First-principles data

ordered AlClI₁.₅Br₀.₅ (P1) | vdW-DF3-opt1 | energy of mixing from AlClBr2 and AlClI2 in the P1 structure 9.081 meV/atom